Simulation summary

DFT (r2SCAN) predicts that ordered Sc0.75Ga0.25N in Cmmm ((010) plane strained biaxially by -1.5%) (remark: without LO-TO splitting) has a highest phonon wavenumber at q = 0 (without LO–TO splitting) of 701 cm^-1.
DFT (LDA) gives Ba2ScHfO6 in Fm-3m (remark: without LO-TO splitting) a highest phonon wavenumber at q = 0 (without LO–TO splitting) of 774 cm^-1.